DFT results

compound, symmetry, system, theory, remark, result, measured
tetragonal ZnTa8, "I4/mmm, tetragonal", -, r2SCAN+rVV10, with spin-orbit coupling, energy above the lowest-energy combination of other phases 51 meV/atom, -
tetragonal ordered Ba0.25Sr0.75TiO3, "P4/mmm, tetragonal", "neutral O monovacancy, at the O-rich extreme", r2SCAN, -, formation energy E_f 4.69 eV, -
monoclinic NiNd5S4, "C2/m, monoclinic", -, r2SCAN, -, bulk modulus 81 GPa, -
alpha-zirconium(0001) surface, -, -, r2SCAN+rVV10, -, workfunction 4.34 eV, "Zr (α, P63/mmc): work function 4.05 eV"
orthorhombic MoHfN2, "Pnma, orthorhombic", -, r2SCAN, -, E_form of the lowest-energy stoichiometric antisite pair 2.10 eV, -
half-Heusler NiScSb(100) surface, -, non-spin-polarized, r2SCAN, -, surface energy σ 1.55 J/m², -
Ta4Ga2N, Pbam, (041) surface, r2SCAN, -, surface energy σ 2.41 J/m², -
hcp elemental silver, -, -, r2SCAN, -, ΔEf 0.01 eV atom⁻¹, -
orthorhombic InSr2LiGe2, "Pnma, orthorhombic", -, r2SCAN+rVV10, -, bulk modulus 44 GPa, -
monoclinic KNdS2O8, "C2/m, monoclinic", -, r2SCAN, -, ΔEf -2.26 eV atom⁻¹, -
Y9In3N2, P-3m1, -, r2SCAN+rVV10, -, bulk modulus 73 GPa, -
monoclinic Sr6Si2O, "P21/c, monoclinic", -, r2SCAN, -, magnetic moment 0.00 Bohr magnetons per atom, -
triclinic Zr6CoY17O36, "P1, triclinic", -, r2SCAN, the magnetic order is undecided, largest site-resolved magnetic moment 1.88 μB; Js 0.00 T, -
tetragonal In2Fe5Si, "I4/mmm, tetragonal", -, r2SCAN, -, theoretical density 7.96 g/cm³; energy above the lowest-energy combination of other phases 219 meV/atom; cohesive energy Ec 4.00 eV atom⁻¹; density of states at the Fermi level 0.71 per eV per atom, -
triclinic WRa2O5, "P1, triclinic", -, HSE06, -, calculated VBM–CBM gap 4.04 eV, -
TaGe2, P6222, -, r2SCAN, -, theoretical density 11.26 g/cm³; cohesive energy Ec 5.44 eV atom⁻¹; density of states at the Fermi level 0.39 per eV per atom, "density 11.392 g/cm³ (CrSi2 type, X-ray density)"